Simulation summary

SrPt4In6 (I-42m) by r2SCAN => N(EF) including spin-orbit coupling 0.40 per eV per atom
Mg5Sn2Si2 (Cmce) by r2SCAN => N(EF) including spin-orbit coupling 0.16 per eV per atom
AcIr3Ge2 (P6/mmm) by r2SCAN => N(EF) including spin-orbit coupling 0.23 per eV per atom
CrNi3Sb4 (P-3m1) by r2SCAN => N(EF) including spin-orbit coupling 0.46 per eV per atom
AuInTe4 (C2/m) by r2SCAN+rVV10 => N(EF) including spin-orbit coupling 0.38 per eV per atom
Th2Co7 (R-3m) by r2SCAN => N(EF) including spin-orbit coupling 1.03 per eV per atom
YNi4CuSn2 (R-3m) by r2SCAN => N(EF) including spin-orbit coupling 0.51 per eV per atom
Sc3Zr3FeSb2 (P-62m) by r2SCAN => N(EF) including spin-orbit coupling 0.51 per eV per atom
Ta14Al (P42/mnm) by r2SCAN => N(EF) including spin-orbit coupling 0.72 per eV per atom, cohesive energy with SOC 7.30 eV/atom
Hf5Ge4 (Pnma) by r2SCAN => N(EF) including spin-orbit coupling 0.37 per eV per atom
Ni4PtCu15 (P4/mmm) by r2SCAN => N(EF) including spin-orbit coupling 0.53 per eV per atom, cohesive energy with SOC 4.09 eV/atom
TaIrAu (Imm2) by r2SCAN => N(EF) including spin-orbit coupling 0.46 per eV per atom
TiTaNi14 (P4/mmm) by r2SCAN => N(EF) including spin-orbit coupling 0.76 per eV per atom, cohesive energy with SOC 4.92 eV/atom
Cu2AuAl (I4/mmm) by r2SCAN => N(EF) including spin-orbit coupling 0.26 per eV per atom
Sr2Au3Ge5 (Ibam) by r2SCAN => N(EF) including spin-orbit coupling 0.32 per eV per atom
V14WAl (Cmmm) by r2SCAN => N(EF) including spin-orbit coupling 1.01 per eV per atom, cohesive energy with SOC 4.81 eV/atom
CaMnPtGe2 (I-4m2) by r2SCAN => N(EF) including spin-orbit coupling 0.33 per eV per atom
La3CoBi (Pnma) by r2SCAN+rVV10 => N(EF) including spin-orbit coupling 0.57 per eV per atom
K2TlPbBr6 (P21/c) by r2SCAN+rVV10 => N(EF) including spin-orbit coupling 0.42 per eV per atom
IrPdSn2 (Pmc21) by r2SCAN => N(EF) including spin-orbit coupling 0.26 per eV per atom
Ca2IrSn8 (P4/mmm) by r2SCAN => N(EF) including spin-orbit coupling 0.25 per eV per atom
ZrAgAuZn (F-43m) by r2SCAN => N(EF) including spin-orbit coupling 0.41 per eV per atom
V2WCr (Fm-3m) by r2SCAN => N(EF) including spin-orbit coupling 0.72 per eV per atom, cohesive energy with SOC 5.06 eV/atom
Zr2NiIr3Si4 (P-4m2) by r2SCAN => N(EF) including spin-orbit coupling 0.47 per eV per atom, cohesive energy with SOC 6.28 eV/atom
TaNiAl (Amm2) by r2SCAN => N(EF) including spin-orbit coupling 0.78 per eV per atom, cohesive energy with SOC 5.68 eV/atom
HfTaAl2 (P4/mmm) by r2SCAN => N(EF) including spin-orbit coupling 0.54 per eV per atom, cohesive energy with SOC 5.50 eV/atom
Pd3Sb (I4/mmm) by r2SCAN => N(EF) including spin-orbit coupling 0.26 per eV per atom
NbVWMo3 (P21/m) by r2SCAN => N(EF) including spin-orbit coupling 0.50 per eV per atom
Li2MgPd2Sn2 (R-3m) by r2SCAN => N(EF) including spin-orbit coupling 0.25 per eV per atom
La2PdPt3Zn4 (P-4m2) by r2SCAN => N(EF) including spin-orbit coupling 0.44 per eV per atom
Pd5Au (Cmmm) by r2SCAN => N(EF) including spin-orbit coupling 1.49 per eV per atom
CaNi4Sn12 (Im-3) by r2SCAN => N(EF) including spin-orbit coupling 0.43 per eV per atom